* Cs2CuMnCl6 (space group I4/mmm), (100) surface, 10.8 Å film: HSE06 (remark: doubtful: the gap is so narrow that the bands may be crossed or inverted) theoretical energy band gap 0.05 eV
* orthorhombic Ca2 Ir1 Rh1 Zn4 (space group No. 38): HSE06 theoretical energy band gap 0.00 eV
* orthorhombic Cu2 Ge1 Se3 (space group No. 36), (100) surface, 5.8 Å thick film: HSE06 theoretical energy band gap 1.70 eV; vs measured: bulk Cu2 Ge1 Se3 (tetragonal): band gap = 0.79 eV (77 K, photoconductivity)
* Cu2PbS2Se (space group Cm): HSE06 theoretical energy band gap 0.00 eV
* tetragonal As1 Ba1 F1 Mg1 (space group No. 129), (100) surface, 10.9 Å thick film: HSE06 theoretical energy band gap 1.89 eV
* trigonal C1 N1 Nb1 Ta1 (space group No. 156): PBEsol theoretical energy band gap 0.00 eV
* hexagonal Au1 Si1 Y1 (space group No. 187), (11-20) surface, 6.4 Å thick film: HSE06 theoretical energy band gap 0.00 eV
* hexagonal Ge1 Ni3 Te2 (space group No. 194): HSE06+D3(BJ) theoretical energy band gap 0.00 eV
* monoclinic S4 Se6 Sn3 Ti2 (space group No. 8): HSE06+D3(BJ) theoretical energy band gap 0.90 eV
* tetragonal O1 Po1 Sr2 (space group No. 129), (001) surface, 9.5 Å thick film: HISS theoretical energy band gap 3.15 eV
* La4Hf3O12 (space group R-3): HSE06 theoretical energy band gap 5.98 eV
* tetragonal Ag1 In1 Sn2 (space group No. 123): PBEsol theoretical energy band gap 0.00 eV